Simulation summary

At the DFT-r2SCAN level, Mg₃Ir₂In₂ (space group R3̄m) shows a ΔHf of -0.37 eV atom⁻¹. At the DFT-r2SCAN level, TiNb₅C₄ (space group C2/m) shows a ΔHf of -0.66 eV atom⁻¹.